First-principles data

| formula | system | theory | remark | quadrupole coupling C_Q of ⁷¹Ga [MHz] |
|---|---|---|---|---|
| a-InGaZnO4 at a low density of 4.75 g/cm³ | Ga atom (bonded to 4 O; 3.96 Å from the defect) at an O vacancy (charge +2; the missing O was bonded to 2 In and 1 Ga; nearest metals In at 1.9 Å, In at 2.5 Å, Ga at 2.7 Å, Ga at 3.4 Å and In at 3.8 Å) | LAK on r2SCAN geometries | such values missed their lab check; a learned potential made the glass | 13.3 |